Computed values

[PBEsol] ZrTaNiSi3 (Amm2): Debye temperature from elastic constants = 421.6 K
[vdW-DF2] BaCdOPo (P63mc): Debye temperature from elastic constants = 167.6 K